Simulation summary

crystal; space group; method; enthalpy of formation [eV per atom]
BeAg11Mg4; Pm-3m; r²SCAN; -0.06
Mg6Pd5HfBr36; C2; r²SCAN; -0.98
Ni6Cu3Ga2Si; P-3m1; r²SCAN; -0.27
BiY2O2; Amm2; r²SCAN; -2.89
Ti5N6; C2/m; r²SCAN; -1.79
Hf3GeO8; P-1; r²SCAN; -3.24
FeTi3TaO10; Imma; r²SCAN+U; -2.98
AlCuSi2P4; I-42m; r²SCAN; -0.37
Ti2Al6Mg6BaO20; R-3; r²SCAN+U; -3.24
NiPt3Al6; P3m1; r²SCAN; -0.96
ScCu14Al; Pmm2; r²SCAN; -0.06
Cs2LiAlAs2; P-4m2; optB86b-vdW; -0.65